DFT results

Within r2SCAN meta-GGA, Mo$_4$Co$_3$Si$_5$ [Amm2] is found to have a formation energy per atom of -0.38 eV per atom.
CuMgV$_2$O$_6$ [P2/c] was studied in r2SCAN+U, where its formation energy per atom equals -2.30 eV per atom.
ordered Sn$_{0.25}$Ge$_{0.25}$Si$_{0.5}$ [P$\bar{1}$] (nonmagnetic calculation) was studied in r2SCAN meta-GGA, where its crystallographic density D$_x$ equals 4.21 g/cm3 and its Fermi-level density of states equals 0.09 per eV per atom.
CoRh3O6 [R3m] was studied in r2SCAN+U, where its crystallographic density D$_x$ equals 7.01 g/cm3, its formation energy ΔE$_{cp}$ relative to the most competing phases equals 17 meV atom⁻¹ and its Fermi-level density of states equals 0.23 per eV per atom.
RbK2Na6Sb3 [P-3m1] was studied in evGW0 from r2SCAN, where its minimum vertical QP gap in eigenvalue-only self-consistent GW with fixed W (evGW0) equals 2.12 eV.
Within r2SCAN meta-GGA, TiTaN$_3$ [C2/m] is found to have a crystallographic density D$_x$ of 6.63 g/cm3, a formation energy ΔE$_{cp}$ relative to the most competing phases of 36 meV atom⁻¹ and an energy of cohesion of 6.84 eV per atom.
Within r2SCAN meta-GGA, Fe$_3$Co$_2$Ga$_3$ [R3m] is found to have a magnetization M of 1.24 μB per atom.
Within r2SCAN+rVV10, YScTe$_3$ [P2/c] is found to have a theoretical E$_{gap}$ of 0.54 eV.
Within r2SCAN with spin-orbit coupling, Bi$_2$Sn$_2$Te$_5$ [P$\bar{3}$m1] is found to have an E$_{inv}$ (r2SCAN, negative for inverted bands) of -0.07 eV.
CsGaO$_2$ [I$\bar{4}$2d] was studied in r2SCAN+rVV10, where its atomic volume equals 17.5 A^3/atom.
MgMn2Pd3 [P2/m] was studied in r2SCAN meta-GGA, where its energy advantage of parallel spin alignment over the best alternative arrangement equals -94 meV per magnetic atom.
Gd$_2$NbO$_5$ [P4mm] was studied in r2SCAN meta-GGA, where its atomic volume equals 16.6 A^3/atom.